First-principles data

α-cristobalite SiO2(101) with 4.9 single silanols per nm², band of the Si-O stretch of OH bonded to Si (the lower in wavenumber of 2 such; 2 modes per cell) at the reacting site after the step O-Ru(C5H5)(CO)2* + H2O → O-Ru(OH)(CO)2* + CpH (earlier: RuCpEt(CO)2 binds at O-H and loses Et as C2H6), 1.6 nm² cell
functional: r2SCAN+rVV10
remark: not checked against measurements; the product may have lower forms
infrared intensity (per cell, field normal to the surface): 130 km/mol

monoclinic hafnium(IV) oxide, Ca(Hf)–Nb(Hf) complex, most stable configuration of each charge state
functional: HSE
remark: the pair may not be bound; the supercell may bias an open shell's anisotropy; not checked against measurements
transition level above the valence band top at a hydrostatic volume change of -1.5% (-2/-3): 5.149 eV
transition level above the valence band top at a hydrostatic volume change of +1.5% (-2/-3): 4.960 eV
transition level above the valence band top at -2% biaxial strain in the (001) plane (-2/-3): 5.245 eV
transition level above the valence band top at +2% biaxial strain in the (001) plane (-2/-3): 4.880 eV
transition level above the valence band top at -1% strain under uniaxial stress along [100] (-2/-3): 5.104 eV
transition level above the valence band top at +1% strain under uniaxial stress along [100] (-2/-3): 4.988 eV